Simulation summary

Ca3Ta2O8 (C2/c, #15); r²SCAN; principal EFG component Vzz at the Ta site -17.3 ×10²¹ V/m²; η of the EFG at Ta 0.74; magnitude of CQ(Ta) 1328 MHz; highest zero-field quadrupole resonance frequency of the Ta nuclei 268 MHz
Sc2Ni2Au (P4/mbm); r²SCAN; principal EFG component Vzz at the Sc site 2.37 ×10²¹ V/m²; η of the EFG at Sc 0.16; magnitude of CQ(Sc) 12.6 MHz; highest zero-field quadrupole resonance frequency of the Sc nuclei 2.70 MHz; principal EFG component Vzz at the Ni site 6.64 ×10²¹ V/m²; η of the EFG at Ni 0.05
Y2TiZnAs2O2 (P-4m2, #115); r²SCAN; principal EFG component Vzz at the Y site 6.94 ×10²¹ V/m²; η of the EFG at Y 0.01; principal EFG component Vzz at the Ti site -0.43 ×10²¹ V/m²; η of the EFG at Ti 0.86; magnitude of CQ(Ti) 2.57 MHz; highest zero-field quadrupole resonance frequency of the Ti nuclei 0.506 MHz
Cu3Sb (P63/mmc); r²SCAN; principal EFG component Vzz at the Cu site -1.17 ×10²¹ V/m²; η of the EFG at Cu 0.02; magnitude of CQ(Cu) 6.23 MHz; highest zero-field quadrupole resonance frequency of the Cu nuclei 3.12 MHz; principal EFG component Vzz at the Sb site -5.59 ×10²¹ V/m²; η of the EFG at Sb 0.00
VMoSb4 (Cm, #8); r²SCAN; principal EFG component Vzz at the V site 2.97 ×10²¹ V/m²; η of the EFG at V 0.98; magnitude of CQ(V) 3.73 MHz; highest zero-field quadrupole resonance frequency of the V nuclei 0.716 MHz; principal EFG component Vzz at the Mo site 6.18 ×10²¹ V/m²; η of the EFG at Mo 1
Ti3TaFe8 (R3m, #160); r²SCAN; principal EFG component Vzz at the Ta site -0.74 ×10²¹ V/m²; η of the EFG at Ta 0.00; magnitude of CQ(Ta) 56.7 MHz; highest zero-field quadrupole resonance frequency of the Ta nuclei 12.1 MHz
NbTe2 (P63/mmc); r2SCAN+rVV10; principal EFG component Vzz at the Nb site -7.93 ×10²¹ V/m²; η of the EFG at Nb 0.00; magnitude of CQ(Nb) 61.3 MHz; highest zero-field quadrupole resonance frequency of the Nb nuclei 10.2 MHz; principal EFG component Vzz at the Te site -11.3 ×10²¹ V/m²; η of the EFG at Te 0.00
Ti2PdPtCu2Al2 (P-4m2); r²SCAN; principal EFG component Vzz at the Ti site 0.81 ×10²¹ V/m²; η of the EFG at Ti 0.98; magnitude of CQ(Ti) 4.87 MHz; highest zero-field quadrupole resonance frequency of the Ti nuclei 0.936 MHz; principal EFG component Vzz at the Pd site 0.11 ×10²¹ V/m²; η of the EFG at Pd 0.00
La2CoAl8 (P4/mmm); r²SCAN; principal EFG component Vzz at the La site 1.80 ×10²¹ V/m²; η of the EFG at La 0.00; magnitude of CQ(La) 8.96 MHz; highest zero-field quadrupole resonance frequency of the La nuclei 1.92 MHz; principal EFG component Vzz at the Co site -1.77 ×10²¹ V/m²; η of the EFG at Co 0.00
LiCu5I6 (P3m1, #156); r2SCAN+rVV10; principal EFG component Vzz at the Li site 0.00 ×10²¹ V/m²
Cs2TeF6 (P6_3mc, #186); r²SCAN; principal EFG component Vzz at the Te site -22.2 ×10²¹ V/m²; η of the EFG at Te 0.00
SrCu2Bi2 (P2_1/m, #11); r2SCAN+rVV10; principal EFG component Vzz at the Sr site 1.14 ×10²¹ V/m²; η of the EFG at Sr 0.24; magnitude of CQ(Sr) 8.41 MHz; highest zero-field quadrupole resonance frequency of the Sr nuclei 1.40 MHz